Computed values

With PBEsol, we obtain for hexagonal Pd3 Sn1 (P6₃/mmc) (using the Ag₃Sn cell parameters) a R(589 nm) of 63.36 %, a 589 nm refractive index of 2.145, a k at 589 nm of 3.677, a 193 nm refractive index of 1.119 and a k at 193 nm of 1.641. With PBEsol, we obtain for tetragonal Bi1 Sc1 Zn1 (I4/mmm) (using the TiZnBi cell parameters) a density of states within about 0.2 eV of the Fermi energy of 0.714 states/eV per atom.